Calculated properties

[vdW-DF3-opt2] SrMg6Au4 in P-6m2, neutral Mg-on-Au antisite (9-fold site), 33-atom cell, from the pure elements (remark: doubtful: it includes the strain energy of another functional's geometry): defect formation energy = 2.51 eV
[WC] orthorhombic MgRuSi4 in Fmmm, No. 69, neutral silicon on the ruthenium site (SiRu), 24-atom cell, from the pure elements (remark: doubtful: it includes the strain energy of another functional's geometry): defect formation energy = 4.95 eV